Simulation summary

antiperovskite Ca3SnO [Pm-3m] by DFT-LDA (remark: doubtful: it includes the strain energy of another functional's geometry) → E$_f$ -1.85 eV/atom
HfTiIr2 [P4/mmm], 1 + 1 superlattice by TPSS → E$_f$ -0.86 eV/atom
Mg$_2$ZrTiO$_6$ [R3], 1/1 SL by GGA-PBEsol → mean atomic volume 10.8 Å³ per atom
Hf$_2$IrPdSi$_2$ [Pmc2$_1$], 1/1 SL by GGA-PBEsol → calculated bandgap energy 0.00 eV
Hf$_2$Cu$_3$ [P4/nmm] by GGA-PBEsol → mass density 11.80 g cm⁻³, nearest-neighbor distance averaged over all atoms 2.648 Å, lattice parameter a 3.242 Å, lattice parameter c 14.65 Å, mean interatomic distance between hafnium and its 10 nearest neighbouring atoms 2.821 Å
CuIrAl$_{10}$ [Pmmm], 2/2 SL by PET-MAD-S 1.6 (machine-learned potential) → E$_f$ -0.20 eV/atom
W2IrPt [P2/m], 2 + 2 superlattice by r²SCAN-L (remark: doubtful: it includes the strain energy of another functional's geometry) → E$_f$ -0.24 eV/atom
CaMnAsH [P4/nmm] by SCAN+rVV10 (remark: doubtful: it includes the strain energy of another functional's geometry) → E$_f$ -0.70 eV/atom